## Mg2NbPd3 [P4/mmm], +1% biaxial strain in the (100) plane
r2SCAN+rVV10 results
electronic DOS in a window of about ±0.2 eV centered on the Fermi energy: 0.399 states/eV per atom

## Ti2PdFeZn2In2 [P-4m2]
PBEsol+SOC results
electronic DOS in a window of about ±0.2 eV centered on the Fermi energy: 0.395 states/eV per atom
largest single-site spin moment (m_max): 1.791 Bohr magnetons
max. abs. orbital moment on a single atom: 0.052 Bohr magnetons

## Zn2C [P63/mmc]
PBEsol+D3(BJ) results
electronic DOS in a window of about ±0.2 eV centered on the Fermi energy: 0.350 states/eV per atom

## MnGa2Al6 [P-62m]
r2SCAN+SOC results
electronic DOS in a window of about ±0.2 eV centered on the Fermi energy: 0.320 states/eV per atom

## MgTiCu4In2 [P4/mmm]
HSEsol results
electronic DOS in a window of about ±0.2 eV centered on the Fermi energy: 0.290 states/eV per atom

## BaTaO3 [Pm-3m]
HSE06 hybrid DFT results
electronic DOS in a window of about ±0.2 eV centered on the Fermi energy: 0.192 states/eV per atom

## SrAg2Al3 [P6/mmm]
r2SCAN meta-GGA results
electronic DOS in a window of about ±0.2 eV centered on the Fermi energy: 0.278 states/eV per atom

## MgAgAs-type ErPtSb
r2SCAN meta-GGA results
electronic DOS in a window of about ±0.2 eV centered on the Fermi energy: 2.213 states/eV per atom
avg. Fermi velocity v_F: 0.268 10⁵ m/s
spin polarization ratio near the Fermi energy: -98.07 %
largest single-site spin moment (m_max): 2.946 Bohr magnetons

## Pb4SiGe3 [P3m1], -2.25% biaxial strain in the (10-10) plane
r2SCAN meta-GGA results
electronic DOS in a window of about ±0.2 eV centered on the Fermi energy: 0.124 states/eV per atom
strain-induced change in total energy: 8.955 meV per atom
mean biaxial stress (tension positive): -2.141 GPa

## MoZn2Ga [P4/mmm]
r2SCAN meta-GGA results
electronic DOS in a window of about ±0.2 eV centered on the Fermi energy: 0.587 states/eV per atom
avg. Fermi velocity v_F: 3.627 10⁵ m/s
direction-averaged Drude plasma frequency: 4.880 eV
intraband plasma frequency ω_p (E ∥ ab): 5.215 eV
unscreened plasma frequency along c: 4.131 eV
bulk resistivity × MFP, directional mean: 12.53 10⁻¹⁶ Ω m²

## Zr6GaSi [Pm-3]
DFT (PBEsol) results
electronic DOS in a window of about ±0.2 eV centered on the Fermi energy: 1.243 states/eV per atom
Hill shear modulus: 49.00 GPa
E_VRH: 128.6 GPa
elastic modulus C11: 203.7 GPa
elastic modulus C12: 69.10 GPa
elastic modulus C44: 39.54 GPa

## Ba2ZnSi [R3m], on the lattice of Ba2AuSi
DFT (PBEsol) results
electronic DOS in a window of about ±0.2 eV centered on the Fermi energy: 0.843 states/eV per atom
avg. Fermi velocity v_F: 2.416 10⁵ m/s
direction-averaged Drude plasma frequency: 2.093 eV
intraband plasma frequency ω_p (E ∥ ab): 2.171 eV
unscreened plasma frequency along c: 1.930 eV
bulk resistivity × MFP, directional mean: 33.15 10⁻¹⁶ Ω m²

## La2Sb [P4/nmm]
HISS results
electronic DOS in a window of about ±0.2 eV centered on the Fermi energy: 0.792 states/eV per atom

## Fe2CuAl3 [P4/mmm]
HSE06 hybrid DFT results
electronic DOS in a window of about ±0.2 eV centered on the Fermi energy: 0.231 states/eV per atom

## B11 AgTi [P4/nmm]
HSE06 hybrid DFT results
electronic DOS in a window of about ±0.2 eV centered on the Fermi energy: 0.333 states/eV per atom

## Ag2CdGeS2Te2 [Fmm2]
DFT-LDA results
electronic DOS in a window of about ±0.2 eV centered on the Fermi energy: 0.076 states/eV per atom

## Fe2NiPd [Cmmm]
MS0 results
electronic DOS in a window of about ±0.2 eV centered on the Fermi energy: 0.608 states/eV per atom
avg. Fermi velocity v_F: 4.740 10⁵ m/s
spin polarization ratio near the Fermi energy: -55.05 %
largest single-site spin moment (m_max): 2.993 Bohr magnetons

## NbV2CN2 [Amm2]
HSE06 hybrid DFT results
electronic DOS in a window of about ±0.2 eV centered on the Fermi energy: 0.446 states/eV per atom

## Mo2SiGe [Cmmm]
r2SCAN+rVV10 results
electronic DOS in a window of about ±0.2 eV centered on the Fermi energy: 0.782 states/eV per atom
avg. Fermi velocity v_F: 5.499 10⁵ m/s

## Sc2ZrN3 [Immm]
HSE06 hybrid DFT results
electronic DOS in a window of about ±0.2 eV centered on the Fermi energy: 0.157 states/eV per atom

## HfS [P6_3/mmc]
HISS results
electronic DOS in a window of about ±0.2 eV centered on the Fermi energy: 0.267 states/eV per atom
avg. Fermi velocity v_F: 5.416 10⁵ m/s

## ZnZr3Ti2 [P4/mmm]
r2SCAN meta-GGA results
electronic DOS in a window of about ±0.2 eV centered on the Fermi energy: 1.326 states/eV per atom
direction-averaged Drude plasma frequency: 3.707 eV
intraband plasma frequency ω_p (E ∥ ab): 4.080 eV
unscreened plasma frequency along c: 2.816 eV
bulk resistivity × MFP, directional mean: 10.41 10⁻¹⁶ Ω m²
product of resistivity and electron mean free path in the ab plane: 8.625 10⁻¹⁶ Ω m²

## La2AgCuSi2 [P-6m2]
vdW-DF-cx results
electronic DOS in a window of about ±0.2 eV centered on the Fermi energy: 0.395 states/eV per atom

## D022 NbAl3, -1.5% uniaxial strain along [100], other dimensions held
revTPSS results
electronic DOS in a window of about ±0.2 eV centered on the Fermi energy: 0.157 states/eV per atom
avg. Fermi velocity v_F: 2.965 10⁵ m/s
strain-induced change in total energy: 3.034 meV per atom
σ (uniaxial, tension positive): -4.034 GPa

## Ta2CB [P-3m1]
r2SCAN meta-GGA results
electronic DOS in a window of about ±0.2 eV centered on the Fermi energy: 0.440 states/eV per atom

## ZrV4Mo3 [P4/mmm]
DFT (PBEsol) results
electronic DOS in a window of about ±0.2 eV centered on the Fermi energy: 1.236 states/eV per atom

## Pt2Ge [I4/mmm]
HSE06 hybrid DFT results
electronic DOS in a window of about ±0.2 eV centered on the Fermi energy: 0.213 states/eV per atom
avg. Fermi velocity v_F: 12.65 10⁵ m/s

## LaCoSi [I4_1md]
HSE06 hybrid DFT results
electronic DOS in a window of about ±0.2 eV centered on the Fermi energy: 0.405 states/eV per atom

## Au3SbSe4 [P-43m]
r2SCAN meta-GGA results
electronic DOS in a window of about ±0.2 eV centered on the Fermi energy: 0.712 states/eV per atom

## MgLaNi2Bi2 [P-3m1]
DFT-LDA results
electronic DOS in a window of about ±0.2 eV centered on the Fermi energy: 0.561 states/eV per atom

## MoP2 [C2/m]
HISS results
electronic DOS in a window of about ±0.2 eV centered on the Fermi energy: 0.112 states/eV per atom
Hill shear modulus: 146.4 GPa
E_VRH: 357.8 GPa
Poisson's ratio (Voigt–Reuss–Hill average): 0.221
polycrystalline P-wave velocity: 8.132 km/s
polycrystalline shear wave velocity: 4.864 km/s

## MgFeNi2C [P4/mmm], -0.5% uniaxial strain along [100]
DFT (PBEsol) results
electronic DOS in a window of about ±0.2 eV centered on the Fermi energy: 0.501 states/eV per atom
spin polarization ratio near the Fermi energy: -14.66 %
largest single-site spin moment (m_max): 0.346 Bohr magnetons
strain-induced change in total energy: 0.272 meV per atom
σ (uniaxial, tension positive): -1.726 GPa